Computed values

decomposition of adsorbed BOC(CH<sub>3</sub>)(CHC(CH<sub>3</sub>)(O)) to adsorbed acetylacetonate and adsorbed atomic boron on the (10-11) surface of ruthenium, acac: acetylacetonate by RPBE//rev-vdW-DF2 (remark: the barrier may be too low, as DFT didn't follow the whole path) -> activation energy (E<sub>a</sub>) relative to the adsorbed reactant state 1.10 eV